[HSE06@PBE] NaLuO2 (space group I41/amd), (001) surface, 10.1 Å film: ionization potential = 5.77 eV
[LDA] hexagonal GaTe (space group P63/mmc, hexagonal), ultrathin sheet, 2-layer slab: ionization potential = 5.03 eV; vs lab value: GaTe (C2/m): ionisation energy = 4.95 eV
[HSE06@PBE] Zn2AsI (space group P3m1, trigonal), (11-20) surface plane, 6.2 Å thick film: ionization potential = 5.80 eV
[PW91] LiNbO3-type TaLiO3, (11-20) surface plane, 7.7 Å thick film: ionization potential = 7.07 eV
[PBE+D3(BJ)] 3R-MoSSe (space group R3m), sheet, 1 layer (remark: doubtful): ionization potential = 5.97 eV
[PBE] NaNCO (space group R3m, rhombohedral), (11-20) surface plane, 5.2 Å thick film: ionization potential = 5.89 eV
[r2SCAN] GaAlAs2 (space group P3m1), (11-20) surface, 16.0 Å film: ionization potential = 5.36 eV
[LDA] SnGeSi (space group Cm), (010) surface, 8.4 Å film, hydrogen-capped: ionization potential = 4.77 eV
[PBE+D3] BiSb3Se2Te4, v_Se× defect (next to 2 Bi and 4 Sb) in a sheet, supercell size: 20 atoms: ionization potential = 4.46 eV
[PBE] Ga2Al4Te3Se3, Pb_Ga defect (next to 1 Al and 3 Se) in a sheet, 25% Pb doping (remark: doubtful): ionization potential = 3.98 eV
[PBE0@PBE] In3Se2S (space group Cm, monoclinic), ultrathin sheet, number of layers: 1 (remark: doubtful): ionization potential = 6.95 eV
[PBEsol] sodium chloride NaCl, (0 0 1) surface plane, 8.4 Å thick film: ionization potential = 6.70 eV; vs lab value: NaCl (Fm-3m): ionisation energy = 8.54 eV (photoelectric threshold)
[r2SCAN] MgTe (space group P6422), (10-10) surface, 10.3 Å film: ionization potential = 5.86 eV
[PBEsol] barium indium oxide Ba3In2O6 (space group I4/mmm, tetragonal), (1 0 1) surface plane, 8.2 Å thick film: ionization potential = 4.60 eV
[r2SCAN+rVV10] BiSbTe3 (space group R3m, rhombohedral), ultrathin sheet, 2-layer slab (remark: doubtful): ionization potential = 5.15 eV
[vdW-DF2] K2HCl (space group R-3m, rhombohedral), (11-20) surface plane, 4.3 Å thick film: ionization potential = 4.23 eV
[PBEsol] As2S3, ultrathin sheet: ionization potential = 5.75 eV
[PBE] orthorhombic MgGeN2, (1 0 0) surface plane, 5.5 Å thick film: ionization potential = 4.89 eV
[LDA] Re3S4Cl (space group P-1, triclinic), ultrathin sheet, 2-layer slab: ionization potential = 6.83 eV
[PBEsol] magnesium zinc oxide MgZn2O3, (010)-oriented slab, thickness ≈ 15 Å, indexed as {110} in the underlying cubic cell: ionization potential = 6.16 eV
[PBEsol] sinoite (Si2N2O), (1 1 0) surface plane, 9.4 Å thick film: ionization potential = 6.74 eV
[HSEsol] Si2GeSn (space group P3m1), (11-20) surface, 6.2 Å film, hydrogen-capped: ionization potential = 5.50 eV
[PBE0@PBE] AlNO4 (space group I-4, tetragonal), (1 0 0) surface plane, 6.9 Å thick film: ionization potential = 8.74 eV
[LDA] α-quartz SiO2 (space group P3121), (0001) surface, 7.3 Å film: ionization potential = 8.76 eV; vs lab value: SiO2 (amorphous): ionisation energy = 9.4 eV
[PBE+D3(BJ)] 2H-PbI2 (space group P-3m1), sheet, 4 layers: ionization potential = 6.13 eV
[PBE+D3] lonsdaleite-type Sn, (10-10) surface plane, 8.0 Å film with H-terminated surfaces: ionization potential = 4.54 eV
[PBEsol] TlCsP2S6 (space group Imm2, orthorhombic), (1 0 0) surface plane, 10.6 Å thick film: ionization potential = 5.74 eV
[LAK] Zn3Cd2S3Se2 (space group R3m, rhombohedral), (11-20) surface plane, 3.9 Å thick film: ionization potential = 6.19 eV
[LDA] ordered GaSe0.5S0.5 (space group P3m1, trigonal), ultrathin sheet, 2-layer slab: ionization potential = 5.74 eV
[LDA] HfSSe (space group P3m1, trigonal), ultrathin sheet, 2-layer slab (remark: doubtful): ionization potential = 5.73 eV
[HSE06] GaS, sheet: ionization potential = 6.82 eV
[LDA] 4H-SiC, (10-10) surface plane, 5.3 Å film with H-terminated surfaces: ionization potential = 5.28 eV